Calculated properties

a (001)-oriented Ru3Cr surface [Pmmn] (13.8 Å film) was studied in DFT (r2SCAN), where its E_vac − E_F equals 4.67 eV.
Within DFT (r2SCAN), a (100)-oriented CoRhSrAs2 surface [I-4m2] (3.9 Å film) (remark: doubtful) is found to have an E_vac − E_F of 4.40 eV.
a (001)-oriented CoZr2Ge surface [P2_1/m] (13.7 Å film) was studied in HISS, where its E_vac − E_F equals 2.84 eV.
Within DFT (r2SCAN), a (100)-oriented Ga2InAuLa surface [Imm2] (8.7 Å film) is found to have an E_vac − E_F of 4.00 eV.
a (11-20)-oriented Ni2Pt7 surface [P-31m] (4.7 Å film) was studied in hybrid DFT (HSE06) (remark: doubtful), where its E_vac − E_F equals 5.48 eV.
Within hybrid DFT (HSE06), a (100)-oriented CuZrGeAs surface [P4/nmm] (5.5 Å film) is found to have an E_vac − E_F of 4.65 eV.
Within rev-vdW-DF2, a (10-10)-oriented Al2AgAu2La surface [P-3m1] (11.5 Å film) is found to have an E_vac − E_F of 4.51 eV.
Within hybrid DFT (HSE06), a (001)-oriented Ga2CuBa surface [Cmcm] (10.6 Å film) is found to have an E_vac − E_F of 3.60 eV.
The (110) surface of Mg5Hf3 [P4/mmm] (4.4 Å film) was studied in DFT-PBEsol, where its E_vac − E_F equals 3.57 eV.
Within DFT (r2SCAN), the (100) surface of PdZn8 [I4/mmm] (8.1 Å film) is found to have an E_vac − E_F of 3.95 eV.
Within DFT (r2SCAN), the (100) surface of PdNiP [P4/nmm] (14.3 Å film) is found to have an E_vac − E_F of 5.15 eV.
Within vdW-DF2, a (10-10)-oriented PdCa3Ba surface [P6_3/mmc] (21.1 Å film) is found to have an E_vac − E_F of 2.80 eV.
Within DFT-PBEsol, a (101)-oriented RhMo2V3 surface [P4/mmm] (11.5 Å film) is found to have an E_vac − E_F of 3.76 eV.
Within DFT (r2SCAN), a (100)-oriented AgPdSrAs2 surface [P4/nmm] (4.4 Å film) is found to have an E_vac − E_F of 3.82 eV.
Within hybrid DFT (HSE06), a (101)-oriented Zn4Zr5Mg surface [P4/mmm] (13.0 Å film) is found to have an E_vac − E_F of 3.86 eV.
A (100) surface slab of NiFeCaAs2 (about 8 Å thick, with Bi for the outermost As) was studied in DFT (r2SCAN) (remark: doubtful), where its E_vac − E_F equals 4.07 eV.